Simulation summary

Q: What does B3LYP-D4/C-PCM with 12 explicit outer waters give for SbF$_{3}$(OH)$_{2}$²⁻ (aq) (square pyramidal, singlet)?
A: The av. Sb–F bond distance is 2.371 Å, the Sb–O(H) bond length (avg.) is 2.040 Å, the number of H-bonds donated by the solute to the outer waters is 2 and the count of accepted hydrogen bonds from outer-sphere water is 11.